- gaseous GaCl(NMe3), name: chloro(trimethylamine)gallium: ωB97M-V//ωB97X-D3(BJ) (remark: not checked against measurements) first vertical ionization energy 8.35 eV, ionization energy (adiabatic) 7.72 eV
- gaseous SiMe(NH2), name: amido(methyl)silicon: ωB97M-V//ωB97X-D3(BJ) (remark: not checked against measurements) first vertical ionization energy 8.35 eV, ionization energy (adiabatic) 7.93 eV
- gaseous Zr(NMe2)(OH)2, name: (dimethylamido)dihydroxozirconium: PBE0-D3(BJ)//ωB97X-D3(BJ) (remark: not checked against measurements) first vertical ionization energy 5.98 eV, ionization energy (adiabatic) 5.86 eV, EA_vert 0.03 eV
- gaseous CuH2, name: copper dihydride: CCSD(T)//ωB97X-D3(BJ) (remark: not checked against measurements) first vertical ionization energy 9.54 eV, adiabatic ionisation energy to the rearranged cation 6.52 eV, EA_vert 1.78 eV, electron affinity (adiabatic) 2.59 eV, vertical detachment energy (VDE) of the anion 2.87 eV
- gaseous hfac, name: the neutral radical of the hexafluoroacetylacetonato ligand: ωB97M-V//ωB97X-D3(BJ) (remark: not checked against measurements) first vertical ionization energy 11.29 eV, EA_vert 3.68 eV, vertical detachment energy (VDE) of the anion 4.32 eV
- gaseous LaCl2I, name: dichloroiodolanthanum: ωB97M-V//ωB97X-D3(BJ) first vertical ionization energy 9.65 eV
- gaseous B(NH3), name: ammineboron: B2GP-PLYP-D3(BJ)//ωB97X-D3(BJ) (remark: not checked against measurements; the neutral has a lower form) first vertical ionization energy 5.99 eV, ionization energy (adiabatic) 5.91 eV, AEA to a weakly bound anionic complex of fragments 3.70 eV
- gaseous nPrNH2, name: propylamine: r2SCAN-D4//ωB97X-D3(BJ) (remark: this method's mean absolute error is over its lab check's limit) first vertical ionization energy 9.02 eV
- gaseous HfHF, name: fluorohydridohafnium: PBE0-D3(BJ)//ωB97X-D3(BJ) (remark: not checked against measurements) first vertical ionization energy 7.39 eV, ionization energy (adiabatic) 7.12 eV, EA_vert 0.70 eV, electron affinity (adiabatic) 0.71 eV, vertical detachment energy (VDE) of the anion 0.83 eV
- gaseous Pt(OAc), name: (acetato)platinum: PBE0-D3(BJ)//ωB97X-D3(BJ) (remark: not checked against measurements) first vertical ionization energy 8.50 eV, ionization energy (adiabatic) 8.01 eV, EA_vert 1.48 eV, AEA (anion rearranges) 2.07 eV, vertical detachment energy (VDE) of the structurally rearranged anion 2.60 eV
- gaseous AsHBr2, name: dibromoarsine: r2SCAN-D4//ωB97X-D3(BJ) (remark: this method's mean absolute error is over its lab check's limit) first vertical ionization energy 9.63 eV
- gaseous TaO(OH), name: hydroxooxotantalum: B2GP-PLYP-D3(BJ)//ωB97X-D3(BJ) (remark: not checked against measurements) first vertical ionization energy 7.52 eV, ionization energy (adiabatic) 7.43 eV, EA_vert 0.92 eV, electron affinity (adiabatic) 1.20 eV, vertical detachment energy (VDE) of the anion 1.43 eV
- gaseous RhI3, name: rhodium triiodide: B2GP-PLYP-D3(BJ)//ωB97X-D3(BJ) (remark: not checked against measurements; a ground state's spin is unsure; spin-contaminated; an electronic state is unsure) first vertical ionization energy 9.15 eV
- gaseous NHBr2, name: dibromoamine: r2SCAN-D4//ωB97X-D3(BJ) (remark: this method's mean absolute error is over its lab check's limit) first vertical ionization energy 9.54 eV
- gaseous ZnH(OtBu), name: (tert-butoxo)hydridozinc: CCSD(T)//ωB97X-D3(BJ) (remark: not checked against measurements) first vertical ionization energy 9.47 eV, ionization energy (adiabatic) 9.08 eV
- gaseous Ta(SH)3, name: tris(sulfanyl)tantalum: ωB97M-V//ωB97X-D3(BJ) (remark: not checked against measurements; a ground state's spin is unsure; the neutral has a lower form) first vertical ionization energy 7.77 eV, ionization energy (adiabatic) 7.14 eV, EA_vert 1.00 eV, AEA (anion rearranges) 3.32 eV
- gaseous MoOF4, name: tetrafluorooxomolybdenum: CCSD(T)//ωB97X-D3(BJ) (remark: not checked against measurements) first vertical ionization energy 14.59 eV, ionization energy (adiabatic) 13.24 eV, EA_vert 2.84 eV, electron affinity (adiabatic) 3.43 eV, vertical detachment energy (VDE) of the anion 3.85 eV
- gaseous Rh(MeCp)(C2H4)2, name: bis(ethylene)(methylcyclopentadienyl)rhodium: PBE0-D3(BJ)//ωB97X-D3(BJ) (remark: not checked against measurements) first vertical ionization energy 7.19 eV, ionization energy (adiabatic) 6.69 eV
- gaseous SiFI3, name: fluorotriiodosilane: B2GP-PLYP-D3(BJ)//ωB97X-D3(BJ) first vertical ionization energy 9.44 eV, ionization energy (adiabatic) 9.34 eV
- gaseous NbOCl, name: chlorooxoniobium: CCSD(T)//ωB97X-D3(BJ) (remark: not checked against measurements) first vertical ionization energy 7.93 eV, ionization energy (adiabatic) 7.83 eV, EA_vert 1.50 eV, electron affinity (adiabatic) 1.71 eV, vertical detachment energy (VDE) of the anion 1.86 eV
- gaseous Zr(OH)4, name: tetrahydroxozirconium: PBE0-D3(BJ)//ωB97X-D3(BJ) (remark: not checked against measurements) first vertical ionization energy 10.51 eV, ionization energy (adiabatic) 10.09 eV
- gaseous GeOBr, name: bromooxogermanium: r2SCAN-D4//ωB97X-D3(BJ) (remark: not checked against measurements) first vertical ionization energy 10.18 eV, adiabatic ionisation energy to the rearranged cation 9.17 eV, EA_vert 2.91 eV, electron affinity (adiabatic) 3.36 eV, vertical detachment energy (VDE) of the anion 3.64 eV
- gaseous ZnCl(NH2), name: amidochlorozinc: r2SCAN-D4//ωB97X-D3(BJ) (remark: not checked against measurements) first vertical ionization energy 9.50 eV, ionization energy (adiabatic) 9.23 eV, electron affinity (adiabatic) 0.52 eV, vertical detachment energy (VDE) of the anion 1.72 eV
- gaseous AlHF, name: fluorohydridoaluminium: CCSD(T)//ωB97X-D3(BJ) (remark: not checked against measurements) first vertical ionization energy 8.48 eV, EA_vert 1.07 eV, electron affinity (adiabatic) 1.34 eV, vertical detachment energy (VDE) of the anion 1.59 eV
- gaseous Hf(tBu)(OMe)3, name: (tert-butyl)trimethoxohafnium: ωB97M-V//ωB97X-D3(BJ) (remark: not checked against measurements) first vertical ionization energy 7.83 eV, ionization energy (adiabatic) 7.00 eV
- gaseous BCl(OEt), name: chloro(ethoxo)boron: B2GP-PLYP-D3(BJ)//ωB97X-D3(BJ) (remark: not checked against measurements) first vertical ionization energy 8.17 eV, ionization energy (adiabatic) 6.34 eV, EA_vert 0.31 eV, AEA to a weakly bound anionic complex of fragments 1.06 eV, VDE of the anion (dissociated into weakly bound fragments) 4.27 eV
- gaseous MoBr(CO)4, name: bromotetracarbonylmolybdenum: PBE0-D3(BJ)//ωB97X-D3(BJ) (remark: not checked against measurements) first vertical ionization energy 8.41 eV, EA_vert 3.15 eV, electron affinity (adiabatic) 3.54 eV, vertical detachment energy (VDE) of the anion 3.83 eV
- gaseous c-C3F6O, name: hexafluoropropylene oxide: CCSD(T)//ωB97X-D3(BJ) first vertical ionization energy 12.96 eV
- gaseous Hf(NMe2)3, name: tris(dimethylamido)hafnium: B2GP-PLYP-D3(BJ)//ωB97X-D3(BJ) (remark: not checked against measurements) first vertical ionization energy 5.33 eV, ionization energy (adiabatic) 5.17 eV
- gaseous CF2ICF2I, name: tetrafluoro-1,2-diiodoethane: CCSD(T)//ωB97X-D3(BJ) first vertical ionization energy 10.06 eV
- gaseous SiH3(NiPr2), name: (diisopropylamino)silane (DIPAS): B2GP-PLYP-D3(BJ)//ωB97X-D3(BJ) (remark: not checked against measurements) first vertical ionization energy 8.03 eV, ionization energy (adiabatic) 7.63 eV
- gaseous WF(OH), name: fluoro(hydroxo)tungsten: B2GP-PLYP-D3(BJ)//ωB97X-D3(BJ) (remark: not checked against measurements; a ground state's spin is unsure) first vertical ionization energy 7.72 eV, ionization energy (adiabatic) 7.67 eV, EA_vert 0.59 eV, electron affinity (adiabatic) 0.70 eV